DFT results

MgTl2SiTe4(100) surface (I-42m, tetragonal), 8.3 Å thick; HISS; E_vac − E_VBM: 6.2 eV
ordered Cs1.5Rb1.5Bi(11-20) surface (P3m1, trigonal), 12.9 Å thick; DFT-r2SCAN; E_vac − E_VBM: 2.2 eV
ordered MoS1.4Se0.2Te0.4 (Cm, monoclinic), two-dimensional (2D) nanosheet, 1L; rev-vdW-DF2 (remark: doubtful); E_vac − E_VBM: 5.6 eV
Bi2OSF2(110) surface (Pmc2_1, orthorhombic), 6.9 Å thick; HISS+SOC; E_vac − E_VBM: 7.4 eV
In2AlAs3(110) surface (C222_1, orthorhombic), 5.6 Å thick; WC (remark: doubtful: the cells may differ in a second way, such as a distortion that only some of them made, so their differences needn't come from the stated change); E_vac − E_VBM: 4.4 eV
Ti2Fe3Sb2(11-20) surface (R3m, rhombohedral), 6.3 Å thick; r2SCAN+rVV10; E_vac − E_VBM: 4.3 eV
LiLuTe2(11-20) surface (P-3m1, trigonal), 8.4 Å thick; HSEsol; E_vac − E_VBM: 5.8 eV
CsHO(100) surface (Pnma, orthorhombic), 11.0 Å thick; DFT-PBEsol; E_vac − E_VBM: 3.5 eV
RbLiHgF6(11-20) surface (P312, trigonal), 5.4 Å thick; DFT-PBEsol; E_vac − E_VBM: 7.9 eV
RuSe2 (C2/m), sheet, 3 layers; r2SCAN+rVV10; E_vac − E_VBM: 5.2 eV
In3P2As (P63mc), (10-10) surface, 7.3 Å film; DFT-PBEsol; E_vac − E_VBM: 5.0 eV
BeHg5Te6(010) surface (Cm, monoclinic), 6.7 Å thick; DFT-HSE06; E_vac − E_VBM: 5.4 eV
KO3Br(11-20) surface (R3m, rhombohedral), 5.9 Å thick; DFT-r2SCAN; E_vac − E_VBM: 6.9 eV
ordered CdS0.2Te0.8(100) surface (Imm2, orthorhombic), 9.0 Å thick; DFT-PBEsol; E_vac − E_VBM: 5.4 eV
CdHgOSe(100) surface (Pca2_1, orthorhombic), 13.4 Å thick; DFT (LDA); E_vac − E_VBM: 5.6 eV
Mg2ZnO3(100) surface (Cmc2_1, orthorhombic), 4.9 Å thick; TASK; E_vac − E_VBM: 5.0 eV